DFT results

Crystal & Symmetry & Case & Method & Remark & Result \\
\hline
TiTaAl6 & Cmmm & under +1.5% of biaxial strain in the (001) plane ({110} on the underlying tetragonal axes) & DFT-LDA & - & lattice parameter a 5.435 Å; b 8.615 Å; cell length c 5.344 Å \\
TiRuTe(110) surface & F-43m & 6.4 Å film & DFT (PBEsol) & doubtful: the gap is so narrow that the bands may be crossed or inverted & calculated band-gap energy 0.10 eV \\
In2NP(11-20) surface & R3m & 5.7 Å film & SevenNet-l3i5 (machine-learned potential) & - & specific surface energy 0.60 J/m^2 \\
CdHgSe2 & P3m1 & (11-20) surface, 4.4 Å film & DFT (PBE) & - & electron affinity χ 3.99 eV \\
Fe3Co2Ni7 & Pmm2 & Pt at the Ni position (site 4 of 7), 14.3% Pt & r²SCAN+rVV10 & - & electronic density of states near the Fermi level (within about 0.4 eV) 0.584 states/eV per atom; spin polarisation near the Fermi level -50.53 %; net μ_spin per cell 16.94 Bohr magnetons; maximum spin magnetic moment on a single atom 3.178 Bohr magnetons \\
TiWSi4 & Amm2 & (010) surface, 8.4 Å film & DFT (PBEsol) & - & E_vac − EF 4.67 eV \\
GeSi5(100) surface & I-4m2 & 7.8 Å film, hydrogen-capped & BLYP & - & ionization potential (IP) 4.50 eV \\
ordered In0.5Ga0.5As0.5Sb0.5 & Pmm2 & Pb at the Ga position, 1 in 8 & r²SCAN+rVV10 & - & ΔE_sub 1.10 eV \\